DFT results

SrPdGa3 in I4mm by r2SCAN -> mean Bader basin volume (Sr) 18.8 Å³, mean Bader basin volume (Pd) 23.9 Å³, mean Bader basin volume (Ga) 19.8 Å³